Computed values

## SiMe3Cl adsorbed on Ru(0001), with a full layer of H in fcc hollows, coverage 0.99 per nm², intact
RPA@PBEsol//r²SCAN+rVV10 results
remark: not checked against measurements
adsorption energy (negative if bound): -0.31 eV

## an adlayer of NH3 on Ir(111), 1.03 nm² cell
r²SCAN+rVV10//rev-vdW-DF2 results
remark: at best metastable in rev-vdW-DF2
mean adsorption energy per adsorbate (negative if bound) (6.8 per nm²): -0.82 eV

## polar orthorhombic (Pca21) Hf0.5Zr0.5O2 with Gd on 12.5% of the cation sites and compensating vacancies on 3.12% of the O sites, (001) film at +2% biaxial strain, one quasi-random Hf14Zr14Gd4O62 cell
DFT (LDA) results
remark: not checked against measurements; 4f levels left out
calculated band gap (counting any defect levels): 3.64 eV

## the gas-phase reaction ZnH2 + H2O → ZnH(OH) + H2
ωB97M-V//PBE0-D3(BJ) results
remark: not checked against measurements
reaction enthalpy at 298 K: -34.2 kJ/mol
Gibbs energy of reaction at 298 K and 1 bar: -32 kJ/mol
Gibbs energy of reaction at 500 K and 1 bar: -31 kJ/mol
Gibbs energy of reaction at 700 K and 1 bar: -31 kJ/mol

## amorphous InGaZnO4 of low density (5.53 g/cm³), O atom (of a hydroxyl; neighbours Zn at 1.98 Å (which has 4 O), In at 2.15 Å (5 O), In at 2.49 Å (6 O); H at 1.020 Å; 1.02 Å from the defect) at interstitial H (charge +1; as a hydroxyl; nearest metals Zn at 2.3 Å, Ga at 2.5 Å, In at 2.6 Å, Zn at 2.8 Å and In at 2.9 Å)
r²SCAN ΔSCF results
remark: a learned potential made the glass; without the cell's charged background, about 0.2 eV higher per unit of positive charge
core-level O 1s binding-energy shift (relative to its element's mean in the defect-free film): 1.27 eV

## polar orthorhombic (Pca21) ZrO2 with Y on 6.25% of the cation sites and Nb on 6.25% of the cation sites, stress-free, one quasi-random Zr28Y2Nb2O64 cell, single domain, axis 1 the long one and 3 along the polarization as counted from fluorite
DFT-HSE06 results
remark: not checked against measurements
elastic constant C44: 86 GPa
elastic constant C55: 77 GPa
elastic constant C66: 116 GPa

## reaction Ti(CH3CH(CH2)O)(CH3CH(CH3)O)* → Ti(CH3CH(CH3)O)* + CH3CH(CH2)O* on Si/Ti-terminated C54-TiSi2(131) (axes a < b < c)
rev-vdW-DF2 results
remark: this method missed its lab check; the barrier may be too low, as DFT didn't follow the whole path
activation barrier from the adsorbed reactant: 1.61 eV

## gaseous SiF3(StBu), name: (tert-butanethiolato)trifluorosilane
binary-encounter-Bethe (BEB) theory on Hartree-Fock orbitals with an ωB97M-V threshold results
remark: not checked against measurements
peak total electron-impact ionization cross section: 17.7 Å²
electron energy at the peak of the ionization cross section: 84 eV

## near-surface diffusion of atomic O into the Cu(110) slab, 1.8 O atoms per nm², from the lowest-energy adsorption site to the lowest-energy subsurface site at depth ≤ 2.15 Å
rev-vdW-DF2 + harmonic transition-state theory results
log10 of the rate constant in s⁻¹ (200 °C): -6.9
log10 of the rate constant in s⁻¹ (300 °C): -3.5
log10 of the rate constant in s⁻¹ (400 °C): -1.0

## CuAu-I ordered In0.5Ga0.5As (space group P-4m2), Ga-site vacancy complexed with an As-site vacancy, ordered phase of the alloy, minimum-energy defect configuration at each q
DFT-r2SCAN results
remark: not checked against measurements
lowest principal value of the elastic dipole (positive if it expands the crystal) (charge 0): -1.5 eV
middle principal value of the elastic dipole (positive if it expands the crystal) (charge 0): -0.4 eV
highest principal value of the elastic dipole (positive if it expands the crystal) (charge 0): 4.1 eV

## reaction of adsorbed H2O with adsorbed Br to give adsorbed HBr and OH on the Si-terminated hexagonal MoSi2(10-11) surface
r²SCAN+rVV10//rev-vdW-DF2 results
remark: not checked against measurements; the surface itself rearranges
reaction energy (each species adsorbed separately): 0.49 eV

## wurtzite GaN (space group P63mc), interstitial B, charge +3, no free-carrier scattering, 1e20 defects/cm³, averaged over directions
r²SCAN + T-matrix and Boltzmann transport results
remark: this method missed its lab check on dopants that give free carriers; the defect's scattering is probably a little low
lattice thermal conductivity at 300 K (with only the defect's force-constant change, as if it had no mass): 69.0 W/(m K)

## Cd + W system (two neutral atoms in free space), lowest-energy state found, with respect to the isolated atoms
scalar-relativistic Hartree-Fock results
remark: not checked against measurements; lacks spin-orbit coupling, which matters here
interaction energy (1.8 Å apart): 12.51 eV
interaction energy (2 Å apart): 6.074 eV
interaction energy (2.2 Å apart): 2.872 eV
interaction energy (2.4 Å apart): 1.286 eV
interaction energy (2.6 Å apart): 0.525 eV

## Y2Ni2Ga (space group Immm), r²SCAN geometry, a < b < c setting
r²SCAN+SOC + Boltzmann transport with a constant mean free path results
remark: the same calculation in r2SCAN missed its lab check; so anisotropic that a polycrystal's value can lie far from the mean
apparent carrier density from the size of the mean Hall coefficient at 295 K: 2.21 ×10²² cm⁻³
Hall mobility at 295 K per nm of mean free path: 1.94 cm²/(V s)

## RhSi (space group P2_13), Si-site vacancy
r²SCAN + transition-state theory with r²SCAN vibrations results
remark: this method missed its lab check on diffusion in compounds
log10 of the defect's own diffusion coefficient in cm²/s at 300 °C: -7.9

## beta-Si3N4, O interstitial complexed with a Ge dopant on a Si site, defect charge -1, electron spin 1/2, point symmetry ~C1
r²SCAN on HSE06 geometries results
remark: this charge is never the stable one
net spin on all the Ge atoms: 0.00 electrons
net spin on all the N atoms: 0.29 electrons
net spin on all the O atoms: 0.72 electrons
net spin on all the Si atoms: -0.01 electrons